Computed values

r²SCAN predicts that hexagonal YAuIn (P6$_{3}$/mmc) has a free-carrier plasma energy without interband screening of 5.70 eV, a minimum unscreened plasma energy over polarizations of 5.05 eV, an energy of the lowest plasmon mode of 12.45 eV, a −Re(ε)/Im(ε) at a wavelength of 633 nm of 0.31, a solar absorptivity of the opaque material of 36 % and a visible light transmittance of a 10 nm film of 25 %.